| crystal | space group | case | theory | result |
|---|---|---|---|---|
| 4H-SiC | P63mc | Al on Si's site next to interstitial H, 4H polytype, charge 0, on the Si site with 4 C at 1.88 to 1.89 Å, atom: C with 1 H at 1.10 Å and 3 Si at 1.88 to 1.89 Å, 1.1 Å from the defect | r2SCAN | net Bader charge on C in the ground state -2.03 e; change in C Bader charge relative to the perfect crystal 0.70 e |
| monoclinic Ga₂O₃ | - | complex of a beryllium-for-gallium substitution and a carbon-for-oxygen substitution (Be_Ga–C_O), charge +3, on the Ga site with 6 O at 1.94 to 2.07 Å and the O site with 4 Ga at 1.87 to 2.07 Å, atom: C with 2 O at 1.30 Å and 1 Ga at 2.07 Å, part of the defect | r2SCAN | net Bader charge on C in the ground state 1.27 e |
| Pd(111) (clean surface) | - | C atom (bonded to 3 H and N; one of 2 alike) of intact adsorbed SiMe3(NMe2), adsorption density 0.95 nm⁻² | r2SCAN on r2SCAN+rVV10 geometries | net Bader charge of the carbon atom in the ground state 0.26 e; net Bader charge of the core-ionized carbon atom, core-hole charge included -0.80 e; Bader electrons gained by the adsorbate upon core-hole creation (overestimates the charge transfer) 0.42 |
| adsorbate-free In₂O₃(111) in the bixbyite structure | - | C atom (bonded to 3 H and C; 1.5 Å above the adsorbate-free surface's top heavy atom) of intact adsorbed Hf(NEtMe)4, adsorption density 0.56 nm⁻² | r2SCAN on r2SCAN+rVV10 geometries | net Bader charge of the carbon atom in the ground state -0.02 e; net Bader charge of the core-ionized carbon atom, core-hole charge included -1.14 e; Bader electrons gained by the adsorbate upon core-hole creation (overestimates the charge transfer) 0.14 |